Computed values

SrLaTa₂O₃N₃ (space group P1) by r²SCAN => m_h* at 8° from [111] 0.77 m_0, m_h* at 10° from [11−1] 1.6 m_0, m_h* along [1−10] 17 m_0
UOIBr₂ (space group C2/m) by r2SCAN+rVV10 => electric field gradient V_zz at O -0.64 ×10²¹ V/m², EFG asymmetry (O) 0.83, absolute value of eQV_zz/h at the oxygen nucleus 0.394 MHz, highest-frequency O NQR line 0.107 MHz, electric field gradient V_zz at I 19.9 ×10²¹ V/m², EFG asymmetry (I) 0.25
C₁₀H₁₃NO₃ (space group P-1) by r2SCAN+rVV10 => effective mass of holes at 4° to the a-axis 2.7 m_0, m_h* (16° from c) 2.8 m_0, m_h* (3° from b*) 50 m_0
CaCuF₆ (space group R-3m) by r²SCAN => intraband plasma frequency 2.00 eV, r.m.s. Fermi speed 2.87 ×10⁵ m/s, bulk resistivity × electron mean free path 35.8 ×10⁻¹⁶ Ω m², minimum unscreened plasma frequency 1.69 eV, largest principal value of ω_p 2.51 eV, resistivity × MFP along the best axis 24.2 ×10⁻¹⁶ Ω m²
Y₄PdGa₃ (space group Pmm2) by r²SCAN => first-neighbor distance r(Ga–Ga) 2.63 Å, distance between the nearest palladium and gallium atoms 2.71 Å, distance between the nearest yttrium and gallium atoms 3.00 Å, distance between the nearest yttrium and palladium atoms 3.01 Å
NaTaF6 (space group Fm-3m) by r²SCAN => distance between the nearest tantalum and fluorine atoms 1.91 Å, distance between the nearest sodium and fluorine atoms 2.27 Å
Ni₅Al₂Ge (space group I4/mmm) by r²SCAN => interband imaginary permittivity ε″ at 3 eV 8.2, interband imaginary permittivity ε″ at 5 eV 12
YGa₂Ge (space group P4/mmm) by r²SCAN => volume per atom 19.4 Å³ per atom
Y₄Ir₃Cu (space group P4/mmm) by r²SCAN => DOS(E_F) 0.52 per eV per atom
YSc3Fe (space group Pm-3m) by r²SCAN => unscreened Drude plasma energy 3.38 eV, position of the lowest plasmon resonance 12.46 eV, solar absorptance α_s (opaque) 46 %, luminous transmittance T_lum for a 10 nm thin film 24 %, average imaginary part of the interband relative permittivity (800–2500 nm) 23
CuCoGaF₆ (space group P-31c) by HSE06 => computed direct band gap 2.24 eV
BaAuZn₂Al (space group I4mm) by r²SCAN => 3p orbital population per Al atom (occupied states) 3.2, occupied Al 3p band center relative to the Fermi level -2.28 eV
Ho₅Tl₃ (space group P6₃/mcm) by r²SCAN => real part ε_1 of the complex permittivity for 633 nm light 1.3, optical dielectric constant (imaginary part, 633 nm) 18
Ba₂PbYbO₆ (space group P-1) by r²SCAN => distance between the nearest ytterbium and oxygen atoms 2.13 Å, distance between the nearest lead and oxygen atoms 2.14 Å, distance between the nearest barium and oxygen atoms 2.79 Å
AuAl₅S₈ (space group F-43m) by r²SCAN => volume per atom 18.4 Å³ per atom
YRhPt₂Si₂ (space group P-3m1) by r²SCAN => C_abs/V of a small sphere in water (400–700 nm) 20 μm²/μm³, C_abs/V of a small sphere in water (700–1350 nm) 4.9 μm²/μm³
C₁₃H₈Br₃CuN₂O (space group Pc) by r2SCAN+rVV10 shifted to the HSE06 gap => long-wavelength refractive index 1.97, ε_∞ 3.87, real refractive index (589 nm) 2.08, optical anisotropy Δn in the long-wavelength limit 0.376, Δn at 589 nm 0.489, photon energy hν at the 1 per micron onset of direct absorption 2.62 eV
Pa6CCl15 (space group I4mm) by r2SCAN+rVV10 => μ_0M 0.059 T
RuRh₂Ga₄ (space group I4/mmm) by r²SCAN => electric field gradient V_zz at Ga 9.24 ×10²¹ V/m², EFG asymmetry (Ga) 0.41, absolute value of eQV_zz/h at the gallium nucleus 38.2 MHz, highest-frequency Ga NQR line 19.6 MHz
Mg₂Pd₃Zn₆ (space group P-1) by r²SCAN => volume per atom 14.8 Å³ per atom
Y₈Ge₃BiTe₄ (space group R-3m) by r2SCAN+rVV10 => DOS at E_F with SOC 0.17 per eV per atom
Th6Cd23 (space group Fm-3m) by r²SCAN => ⟨q_Bader⟩(Th) 1.15 e, ⟨q_Bader⟩(Cd) -0.30 e
ZrRh (space group Cmcm) by r²SCAN => interband imaginary permittivity ε″ at 3 eV 17, interband imaginary permittivity ε″ at 5 eV 12
SnMo₆Se₈ Chevrel phase by HSE06 => computed band gap in the presence of spin-orbit coupling 0.00 eV; vs expt.: band gap = 0 eV (PbMo6S8 type, a metal, no gap)
half-Heusler YNiBi by r²SCAN => Pugh ratio (K/G) 1.60, longitudinal acoustic velocity 4.26 km/s, v_t 2.49 km/s, v_m 2.76 km/s, Debye characteristic temperature 292 K, glass limit of κ_lat 0.65 W/(m·K)
Li₅Sn₂ (space group R-3m) by r²SCAN => elastic modulus c11 79.5 GPa, elastic modulus c12 12.8 GPa, elastic modulus c13 -3.7 GPa, elastic modulus c33 116 GPa, elastic modulus c44 19.0 GPa, elastic modulus c14 13.5 GPa
Sr₃Sc₂In₉ (space group Immm) by r²SCAN => R at λ = 450 nm 56 %, R at λ = 550 nm 56 %, R at λ = 633 nm 56 %, R at λ = 650 nm 56 %
ZnMnF₆ (space group P-31c) by r2SCAN+U => Pugh ratio (K/G) 1.37, longitudinal acoustic velocity 4.74 km/s, v_t 2.88 km/s, v_m 3.18 km/s, Debye characteristic temperature 421 K, glass limit of κ_lat 1.2 W/(m·K)
Ca2Ag3Au (space group Cm) by r²SCAN => modulus of rigidity (G) 17.1 GPa, Young's modulus E 46.9 GPa, Poisson's ratio ν 0.37, mass density 7.30 g/cm3, bulk modulus −V(∂P/∂V) 59.4 GPa, universal anisotropy 0.98
wöhlerite (Na₂Ca₄ZrNbSi₄O₁₇F) by r²SCAN => compression modulus 106 GPa
La₂ScIn₂ (space group C2/m) by r²SCAN => modulus of rigidity (G) 24.3 GPa, Young's modulus E 62.7 GPa, Poisson's ratio ν 0.29, mass density 5.86 g/cm3, bulk modulus −V(∂P/∂V) 48.4 GPa, universal anisotropy 1.0
Rb₂Li₂GeS₄ (space group C2/c) by r2SCAN+rVV10 => effective mass of holes at 10° to the a-axis 1.4 m_0, hole effective mass at 10° from the c* axis 4.8 m_0